DFT results

Task: estimate the HSE06 on r2SCAN geometries result for an O atom (neighbours Ga at 1.78 Å (which has 3 O), Ga at 1.90 Å (5 O), Ga at 2.00 Å (5 O); 3.18 Å from the defect) at an O vacancy (charge +1; the missing O was bonded to 2 Ga and 1 Zn; nearest metals Ga at 1.9 Å, Ga at 1.9 Å, Zn at 2.6 Å, Ga at 3.1 Å and Ga at 3.3 Å) in Ga-Zn-O in the amorphous phase (Ga:Zn at. ratio 5:1) (remark: not checked against measurements; a learned potential made the glass; this form is never the stable one in HSE06).
Answer: A_iso(¹⁷O) -25.7 MHz, smallest-magnitude ¹⁷O A-tensor principal component -12.9 MHz, intermediate-magnitude principal value of the ¹⁷O hyperfine tensor -13.6 MHz and ¹⁷O hyperfine coupling Azz (largest-magnitude principal value) -50.5 MHz

Task: estimate the HSE06-D3(BJ)//r2SCAN+rVV10 result for the etch step (*O)2Si(CH3)2 + H2O(g) → (*O)Si(CH3)2(OH) + *OH (H2O breaking the Si-O back bond) on a-SiO2 (4.1 Si-CH3/nm²) (at the Si that starts bonded to O at 1.64, O at 1.65, C at 1.84 and C at 1.85 Å, whose 1.64 Å bond breaks, 1.45 nm² cell) (remark: not checked against measurements; may include the release of crowding strain; one patch of a glass that a learned potential made; one site of one small amorphous model).
Answer: E_rxn (product minus isolated reactants) -0.30 eV